Formula  Symmetry  System  Functional  Remark  Result
bare Mo(110)  -  reaction [C4H7O]* + HfCl4 → Cl* + [C4H7O]HfCl3* at a full inhibitor layer of butanal (bound by butanal → C4H7O* + ½ H2; 5.9 per nm²), less one molecule per cell,, 1.54 nm² cell, gas at 10 Pa  transition-state theory on r2SCAN+rVV10  not checked against measurements; an inhibitor lifts off the surface, over an unknown barrier; an unconfirmed saddle; includes a rearrangement of the surface; the product can fall back, so it assumes a further step that takes 1 s; the top may be a constrained point on the way into the layer; with estimated vibrations  log10(net TOF / s⁻¹) at 150 °C, without competing reactions -6.5; log10(net TOF / s⁻¹) at 250 °C, without competing reactions -7.8; log10(net TOF / s⁻¹) at 350 °C, without competing reactions -8.7
SiO2/Si0.75Ge0.25(001) system with the in-plane lattice parameter fixed to that of Si  -  Ge atom (bonded to 2 Si at 2.43 to 2.45 Å and 1 Ge at 2.50 Å; 1.8 Å from the defect's centre; 5.9 Å into the Si0.75Ge0.25 from the interface) at a Si vacancy (charge -2; 4.8 Å into the Si0.75Ge0.25 from the interface) in a stack  HSE06 ΔSCF  atoms' shifts narrowly missed their lab check; one small model of the interface; the alloy is an ordered stand-in  defect-induced shift in the Ge 2p binding energy of the same atom -1.21 eV
antipolar orthorhombic (Pbca) ZrO2 with Sr on 3.12% of the cation sites and compensating vacancies on 1.56% of the O sites  -  stress-free, one quasi-random Zr31SrO63 cell  LDA  not checked against measurements  pseudocubic short-axis length 4.992 Å; median of the three pseudocubic lattice parameters 5.057 Å; longest pseudocubic lattice constant 5.221 Å
ordinary near-interface As–As bond in Al2O3/In0.5Ga0.5As(001) (As-terminated substrate)  -  1.2 Å into the In0.5Ga0.5As from interface 1, the upper As-terminated (001) face of In0.5Ga0.5As against Al2O3, total charge 0, reaction: among the atoms of As-As + HF, a step that breaks As-As, Al-O and F-H and forms As-As, As-H, Al-F and Al-F  HISS  one path at one site in one model; an end point may not be fully relaxed; not checked against measurements  initial-state energy on the reaction path, measured from the bare neutral site and isolated HF -0.08 eV; ΔE_FS vs. neutral site + HF(g) -1.85 eV
a-In–Ga–Zn–O with cation ratio In:Ga:Zn = 1:3:2  -  O atom (bonded to 4 Zn; 2.43 Å from the defect) at an O vacancy (charge 0; the missing O was bonded to 1 In, 1 Ga and 2 Zn; nearest metals Ga at 1.5 Å, Zn at 1.5 Å, Zn at 2.3 Å, In at 2.7 Å and Ga at 3.4 Å)  r²SCAN  such values missed their lab check; a learned potential made the glass  ¹⁷O C_Q 2.81 MHz; electric field gradient asymmetry parameter 0.84
underdense amorphous InGaZnO4 of density 5.53 g/cm³  -  In atom (bonded to 5 O at 2.03 to 2.15 Å), sample 5, generated by quenching, no defect introduced  HSE06 on r2SCAN geometries  such values missed their lab check, which had only other elements; a learned potential made the glass  ¹¹⁵In NMR quadrupolar coupling parameter C_Q 346 MHz
the gas-phase dissociation BOI → BI + O  -  -  PBE0-D3(BJ)//ωB97X-D3(BJ)  not checked against measurements  bond dissociation energy D_0 8.50 eV
reaction 1/2 [RhCl(CO)2]2(g) + 1/6 (CH3)2NNH2(g) → Rh(s) + 1/3 HCN(g) + 2 CO(g) + HCl(g)  -  -  r2SCAN+rVV10//rev-vdW-DF2  this method missed its lab check, putting depositions too far uphill  ΔE_rxn (electronic) 2.32 eV; free energy change of the reaction at 200 °C, 1 bar of each gas 0.29 eV; free energy change of the reaction at 300 °C, 1 bar of each gas -0.09 eV; free energy change of the reaction at 400 °C, 1 bar of each gas -0.46 eV
amorphous SiO2 with 4.1 OH per nm²  -  reaction O-H* + Si(OEt)4 → O-Si(OEt)3* + EtOH (first ligand exchange), 1.45 nm² cell  RPBE//r2SCAN+rVV10  r2SCAN+rVV10 missed its lab check on barriers; one patch of a glass that a learned potential made  activation energy from the adsorbed state 1.50 eV; transition-state energy relative to the separated reactants 1.49 eV; reverse barrier from the adsorbed products 1.60 eV
gas-phase dissociative electron attachment e⁻ + BMeBr2 → BMeBr⁻ + Br  -  -  ωB97M-V//ωB97X-D3(BJ)  not checked against measurements  thermochemical onset at 0 K 3.52 eV
otherwise hydrogen-covered 4H-SiC(0001)  -  reaction NH3(g) → NH2* + H* (dissociative adsorption) at two neighbouring top atoms (bare Si and bare Si), surface cell area 0.98 nm²  ωB97M-V//r2SCAN+rVV10  r2SCAN+rVV10 missed its lab check on barriers; a spin crossing wasn't calculated; its electronic state is in doubt  transition-state energy relative to the separated reactants -1.95 eV
an extra Cs atom in organosilicate glass (SiCOH) with CH2 as a quarter of its bridges  -  charge +1, Fermi level at mid-gap, mean over cells' lowest sites  r2SCAN+rVV10 on r2SCAN geometries  not checked against measurements; the glass is a bond-switching model  formation energy in the Cs-rich limit (bulk Cs reference) -2.10 eV; E_sol (ref. free Cs atom) -2.87 eV
TiC (titanium carbide)  No. 225  nickel substitutional on titanium  optB86b-vdW on r2SCAN geometries  not checked against measurements  Ni impurity formation energy, referenced to bulk Ni and bulk Ti 4.77 eV
the aqueous cleavage of the Si-Cl bond of Si(OH)3-Cl by acid hydrolysis with H3O⁺  -  3 further explicit waters, etchant at 1 mol/L, associative path  PBE0-D3(BJ)/SMD//B3LYP-D4  this method missed its lab check; the change with temperature is unreliable; probably too high, as the hydronium must stay beside the bond  log10(k_Eyring/s⁻¹) per bond at 80 °C with 1 mol/L etchant 1.3; log10(k_Eyring/s⁻¹) per bond at 160 °C with 1 mol/L etchant 1.5
CHC(a) → C2(a) + H(a) on HfN(100)-Hf/N  -  -  harmonic transition-state theory on optB88-vdW//rev-vdW-DF2  the same calculation in rev-vdW-DF2 missed its lab check on barriers; the program warned about an electronic state  200 °C forward rate constant, log10(k/s⁻¹) -1.8; 300 °C forward rate constant, log10(k/s⁻¹) 0.8; 400 °C forward rate constant, log10(k/s⁻¹) 2.6; log10 of the site-normalized backward rate constant in s⁻¹ at unit coverages, 300 °C 2.1
bare RuAl(110)  -  Al atom (bonded to 2 C, and to 2 Ru of the surface) of intact adsorbed AlHMe2, coverage 1.00 per nm²  RPBE ΔSCF on r2SCAN+rVV10 geometries  its lab check passed, but had no case like this; partly dissociated, with a bond stretched by over 18%; its calibration, in a metal, may not carry over; at best metastable, as a reacted form is lower  aluminum 2p3/2 electron binding energy below the Fermi level after calibration against a single experimental peak 71.88 eV